compound & case & theory & remark & isotropic hyperfine constant a(²⁵Mg) [MHz] & anisotropic ²⁵Mg hyperfine coupling constant b (A∥ = a + 2b) [MHz] \\
\hline
periclase (MgO) & $\mathrm{F_{O}}$-$\mathrm{N_{O}}$ associate, charge +1, spin 1/2, about C2 symmetry, nucleus: Mg with 4 O at 2.02 to 2.10 Å, 1 N at 2.10 Å and 1 F at 2.25 Å, 2.1 Å from the atom with the most spin, mean of 2 alike & HSE06 & the isotropic part lacks core polarization & 3.01 & -0.38 \\